Crystal  Space group  System  Method  Remark  Result
Pd₂CuV  F222, #22  -  MACE-MPA-0 (machine-learned potential)  -  highest zone-center phonon frequency of the computed cell 214.0 cm⁻¹
I₂Cl  C2, #5  -  LDA  -  highest zone-center phonon frequency of the computed cell 247.5 cm⁻¹
Zn₃MnTe₄  P-42m, #111  -1.6% biaxial strain in the (110) plane  r2SCAN  -  highest zone-center phonon frequency of the computed cell 213.2 cm⁻¹; largest atomic spin magnetic moment 4.451 μ_B; strain energy 4.061 meV per atom; average in-plane normal stress (+ tensile, − compressive) -1.390 GPa
Mn3PtC  P-4m2  on the lattice of Mn3PtN  SevenNet-0 (machine-learned potential)  doubtful  highest zone-center phonon frequency of the computed cell 550.8 cm⁻¹